Simulation summary

r2SCAN+rVV10 predicts that the etch step (*Si)2(*SiF)Si• + SF4(g) → (*Si)2(*SiF)SiF + SF3(g) (the dangling bond taking F from SF4) on F-Si(100) surface (2×1, 1 F on each dimer atom) (A_cell = 1.18 nm²) (remark: a structure isn't fully relaxed) has a dipole moment change Δμz per cell (z pointing out of the surface, after minus before the step, any volatile product removed) of -0.12 e Å.
r2SCAN+rVV10 predicts that the etch step COF2(g) → COF (on 1 Mg and 1 O) + F (on 2 Mg), with the surface's Mg-O parted (COF2 breaking its C-F bond) on clean MgO(100) (A_cell = 1.41 nm²) (remark: the saddle covers only a later part of the step; the saddle may be that of another motion) has a difference in outward supercell dipole between the transition state and the starting surface (TS minus surface) of -0.67 e Å.
r2SCAN+rVV10 gives the reaction Si2H6(g) → SiH3* + SiH3* (dissociative adsorption; SiH3 goes to the In atom and SiH3 to the P atom) at two bonded surface atoms (bare In and bare P) on bare InP (110) surface (A_cell = 1.47 nm²) a change in slab dipole per cell along the outward normal from before to after the step, once any volatile product has left of 0.00 e Å.
r2SCAN+rVV10 gives the reaction Al-O-H* + Zr(NMe2)4 → Al-O-Zr(NMe2)3* + HNMe2 (next cycle's ligand exchange; following O-H* + AlMe3 → O-AlMe2* + CH4 and then O-AlMe2* + H2O → O-AlMe(OH)* + CH4 and then O-AlMe(OH)* + H2O → O-Al(OH)2* + CH4; the grafted Al is bonded to one O and one OH of the surface) on α-cristobalite SiO₂(101) at a hydroxyl coverage of 4.9 nm⁻² (one OH per silanol Si) (A_cell = 1.63 nm²) (remark: other bonds change too; the starting surface has a lower form) a transition-state shift in the cell's outward dipole with respect to the surface before the reaction step of 0.59 e Å, a post-reaction HOMO level of the slab relative to E_vac (any gaseous by-product removed) of -5.18 eV, a lowest unoccupied orbital energy of the slab on the vacuum scale after the step, once any gaseous product has left of -1.37 eV and a change in slab dipole per cell along the outward normal from before to after the step, once any volatile product has left of 0.81 e Å.
r2SCAN+rVV10 gives the etch step (*Ge)GeCl3 + H2O(g) → *GeH + GeCl3(OH)(g) (H2O breaking the last Ge-Ge back bond) on H-covered Ge(111) with one adatom bound to each topmost Ge (A_cell = 1.25 nm²) a difference in outward supercell dipole between the transition state and the starting surface (TS minus surface) of 0.64 e Å, a Hirshfeld atomic charge q(O) of the reacting atom at the TS of -0.16 e, a Hirshfeld atomic charge q(H) of the reacting atom at the TS of 0.06 e and a dipole moment change Δμz per cell (z pointing out of the surface, after minus before the step, any volatile product removed) of 0.45 e Å.
r2SCAN+rVV10 predicts that the etch step (*N)2(*NH)Ti(NH2) + HF(g) → (*N)2(*NH)TiF + NH3(g) (HF replacing NH2; Ti in place of the reacting Si atom) on β-Si₃N₄(0001) surface with 6.0 NH₂ groups and 6.0 NH groups per nm² (A_cell = 1.50 nm²) (remark: the saddle covers only a later part of the step) has a difference in outward supercell dipole between the transition state and the starting surface (TS minus surface) of -0.14 e Å.
r2SCAN+rVV10 predicts that the etch step (*Ge)(*Si)SiF2 + F2(g) → (*Ge)SiF3 + *SiF (F2 breaking the Si-Si back bond; once the site has reacted with 1 F2) on fluorine-passivated Si₀.₅Ge₀.₅(100)-2×1 surface with a single F bonded to every dimer atom (at the Si initially bonded to F at 1.59 and 1.59 Å, Si at 2.34 Å and Ge at 2.38 Å, breaking its 2.34 Å bond, 1.22 nm² cell) (remark: one random arrangement of the alloy) has a dipole moment change Δμz per cell (z pointing out of the surface, after minus before the step, any volatile product removed) of -0.03 e Å.